Computed values

At the r2SCAN level, oxygen vacancy containing a single hydrogen atom, low-density amorphous InGaZnO4, 4.75 g/cc (charge +1, with H bonded to Zn at 1.65 Å, Zn at 1.68 Å, and 2.56 Å from the nearest O) (remark: a learned potential made the glass; this method's wavenumbers just missed their lab check) shows a highest harmonic wavenumber of H of 1767 cm-1 and a Bader charge of H of -0.46 e.